Simulation summary

r2SCAN gives an In atom (bonded to 6 O at 2.10 to 2.29 Å) in amorphous 3:2:1 indium-gallium-zinc oxide (pristine structure from quench run 3) (remark: such values missed their lab check, which had only other elements; a learned potential made the glass) a ¹¹⁵In NMR quadrupolar coupling parameter C_Q of -170 MHz and an electric-field-gradient (EFG) asymmetry η of 0.29.
r2SCAN predicts that an In atom (bonded to 5 O at 2.08 to 2.15 Å) in amorphous In-Zn oxide (In:Zn = 5:1) (defect-free, quenched sample 4) (remark: such values missed their lab check, which had only other elements; a learned potential made the glass) has a ¹¹⁵In NMR quadrupolar coupling parameter C_Q of 198 MHz and an electric-field-gradient (EFG) asymmetry η of 0.35.
r2SCAN gives an In atom (bonded to 5 O; 2.72 Å from the defect) at an O vacancy holding two H (charge +2; as one H on metal and a hydroxyl; the missing O was bonded to 3 Ga; nearest metals Ga at 1.9 Å, Ga at 2.2 Å, Ga at 2.3 Å, In at 3.5 Å and Ga at 3.7 Å) in amorphous In-Ga mixed oxide with a molar In-to-Ga ratio of 1:5 (remark: such values missed their lab check, which had only other elements; a learned potential made the glass) a ¹¹⁵In NMR quadrupolar coupling parameter C_Q of 247 MHz and an electric-field-gradient (EFG) asymmetry η of 0.12.
r2SCAN gives an In atom (bonded to 5 O; 3.35 Å from the defect) at interstitial H (charge -1; as a hydroxyl; nearest metals Zn at 2.5 Å, In at 2.6 Å, In at 2.8 Å, In at 2.9 Å and In at 3.3 Å) in amorphous 10:1:1 indium-gallium-zinc oxide (remark: such values missed their lab check, which had only other elements; a learned potential made the glass; it may ionize in a larger cell; metals trap two of the electrons, and in HSE06 such forms are almost never as stable as charge +1) a ¹¹⁵In NMR quadrupolar coupling parameter C_Q of 269 MHz and an electric-field-gradient (EFG) asymmetry η of 0.41.